Task: estimate the r²SCAN shifted to the HSE06 gap result for Rh5Sb5V4 (space group I-4, #82).
Answer: refractive index for 589 nm light polarised normal to the c axis 5.54 and refractive index at 589 nm for light polarized along c 5.89

Task: estimate the r2SCAN meta-GGA result for B4Mo3Ta3 (space group Amm2, #38).
Answer: bare Drude plasma energy 4.23 eV, smallest eigenvalue of the unscreened plasma frequency tensor 3.97 eV, absorptance averaged over the solar spectrum in the opaque limit 42 %, daylight transmittance of a 10 nm film 19 %, spectral width of the indefinite-permittivity range 0.00 eV and average interband ε₂ between 800 and 2500 nm 41

Q: What does r²SCAN+U give for CoLi2O6Si2 (space group Fdd2, #43)?
A: The average partial charge on lithium by Bader partitioning is 0.90 e, the average partial charge on cobalt by Bader partitioning is 1.37 e, the average partial charge on silicon by Bader partitioning is 3.32 e and the average partial charge on oxygen by Bader partitioning is -1.63 e.

Task: estimate the r2SCAN meta-GGA result for Ge4Ir3MgY2 (space group P-4m2, #115).
Answer: bulk resistivity times mean free path along the axis where the product is largest 39.8 ×10⁻¹⁶ Ω m²